First-principles data

SCAN+rVV10 predicts that Sr4Cu4SOSe2F4 [I4mm, tetragonal] (remark: doubtful: it includes the strain energy of another functional's geometry) has a Sr2Cu2SSeF2–Sr2Cu2OSeF2 mixing energy (P4mm endmembers as reference) of 3.820 meV atom⁻¹.